BaTiCuAs<sub>2</sub> (space group I-4m2) / r²SCAN / Cu-site field-gradient asymmetry parameter 0.00 / absolute value of the nuclear quadrupole coupling constant of copper 7.97 MHz / highest-frequency Cu NQR line 3.98 MHz / EFG tensor eigenvalue V<sub>zz</sub> for As 10.2 ×10²¹ V/m² / As-site field-gradient asymmetry parameter 0.80 / absolute value of the nuclear quadrupole coupling constant of arsenic 76.5 MHz